compound  system  method  remark  energy change on moving the solute from a substitutional site in bulk NiAl to the most stable segregation site [eV]
Mn substituting for Al at the Σ5 (210)[001] symmetric tilt grain boundary in CsCl-type NiAl  one solute atom per 0.73 nm²  r2SCAN meta-GGA  not checked against measurements  -0.38